## amorphous SiO2 with 4.1 OH/nm², band of the Si-O stretch of OH bonded to Si (mixed with the motion of the slab's own bonds; 4 modes per cell) at the reacting site before the step O-H* + SiMe3(OMe) → O-SiMe2(OMe)* + CH4, 1.5 nm² surface cell
rev-vdW-DF2 results
remark: such values missed their lab check in r2SCAN+rVV10; one small patch, and a learned potential made the glass
harmonic band position averaged over modes with intensities as weights: 945 1/cm

## Ir(111) covered by a quarter monolayer of fcc-hollow O in a (2×2) structure, band of the antisymmetric C-H stretch of CH3 bonded to Pt (6 modes per cell) at the reacting site after the step Pt(MeCp)Me3 → C9H15Pt* + H* (Pt(MeCp)Me3 dissociates at a C-H bond of the ring's methyl), 1.0 nm² surface cell
DFT (PBEsol) results
remark: such values missed their lab check in r2SCAN+rVV10; the product may have lower forms
harmonic band position averaged over modes with intensities as weights: 3046 1/cm

## silicon (001) (clean, 2x1 reconstruction), band of the antisymmetric Si-C stretch of C bonded to four Si (mixed with the rock of SiH3 bonded to Si; rock of SiH2 bonded to C and Si; the lower in wavenumber of 2 such; one mode per cell) at the reacting site after the step Si2H6(g) → Si2H5* + H* (at the two atoms of one dimer (bare Si and bare C)), 2.4 nm² surface cell
rev-vdW-DF2 results
remark: the product may have lower forms; less sure, as it couples to atoms that were held
vibrational frequency in the harmonic approximation: 509 1/cm

## zinc-blende SiGe, O_i-B_Ge, an ordered alloy, charge -1, Cs symmetry, local vibrational mode: the 3rd highest of 11, an asymmetric Si-B-Si stretch
r2SCAN meta-GGA results
vibrational frequency in the harmonic approximation: 599 1/cm
harmonic vibrational frequency (64-site supercell, single k-point): 605 1/cm
ω_harm (defect B: ¹¹B → ¹⁰B): 623 1/cm

## beta-Ga2O3 (C2/m), C on O's site next to Si on Ga's site, charge 0, at a 3-fold site of O and a 4-fold site of Ga, C1 symmetry, local vibrational mode: the 3rd highest of 4
r2SCAN meta-GGA results
remark: its lab check passed, but had no case like this; may lie within the host's longitudinal optical band
vibrational frequency in the harmonic approximation: 839 1/cm

## cubic boron arsenide, H_i-As_B, charge -1, C3v symmetry, local vibrational mode: the 2nd highest of 2, a bend or wag of H across its bond to As, 2-fold degenerate
PBEsol at r²SCAN's lattice results
harmonic vibrational frequency (64-site supercell, single k-point): 919 1/cm

## OH-terminated α-Al2O3(0001) with 15.3 bridging OH nm⁻², band of the bend of OH bonded to two Al (the higher in wavenumber of 2 such; one mode per cell) at the reacting site after the step O-H* + RuCp2 → O-Ru(C5H5)* + CpH, 1.4 nm² surface cell
rev-vdW-DF2 results
remark: such values missed their lab check in r2SCAN+rVV10; the product may have lower forms; less sure, as it couples to atoms that were held
vibrational frequency in the harmonic approximation: 783 1/cm

## bare Ru(0001), band of the bend of SiH bonded to three Ru (2 modes per cell) at the reacting site before the step SiH2* → SiH* + H* (earlier: SiH4 dissociates at its bond to H, then the fragment gives H to the face), 1.0 nm² cell
r²SCAN+rVV10 results
remark: such values missed their lab check in r2SCAN+rVV10; one H had left the Si atom beforehand, which the equation doesn't show
harmonic band position averaged over modes with intensities as weights: 503 1/cm
harmonic wavenumber with deuterium substituted for hydrogen: 367 1/cm

## bare Mo(110), band of the symmetric Mo-C stretch of CH2 bonded to C and two Mo (mixed with the skeletal bend at CH2 bonded to C and three Mo; one mode per cell) at the reacting site after the step Et* → CH2=CH2* + H* (earlier: Et is adsorbed alone), 1.1 nm² cell
DFT (PBEsol) results
remark: such values missed their lab check in r2SCAN+rVV10; the product may have lower forms
vibrational frequency in the harmonic approximation: 492 1/cm

## monoclinic hafnium oxide, Si_Hf-Sc_Hf, charge -2, C1 symmetry, local vibrational mode: the highest of 2, mainly a stretch of O-Si
RPBE at r²SCAN's lattice results
remark: its lab check passed, but had no case like this
vibrational frequency in the harmonic approximation: 870 1/cm

## Rh(111) with no preadsorbed species, band of the up-and-down vibration of H bonded to three Rh (4 modes per cell) at the reacting site after the step SiH3* → SiH2* + H* (earlier: SiH4 dissociates at its bond to H), 1.0 nm² surface cell
r²SCAN+rVV10 results
remark: such values missed their lab check in r2SCAN+rVV10; two H had left the Si atom beforehand, which the equation doesn't show; the product may have lower forms
harmonic band position averaged over modes with intensities as weights: 1166 1/cm
harmonic wavenumber with deuterium substituted for hydrogen: 826 1/cm

## β-silicon carbide, C_Si-C_Si, 3C polytype, charge +2, Cs symmetry, local vibrational mode: the 2nd highest of 6
r2SCAN meta-GGA results
remark: the structure may be metastable in r2SCAN; may lie within the host's longitudinal optical band
vibrational frequency in the harmonic approximation: 1008 1/cm
harmonic frequency with both ¹²C atoms of the defect replaced by ¹³C: 988 1/cm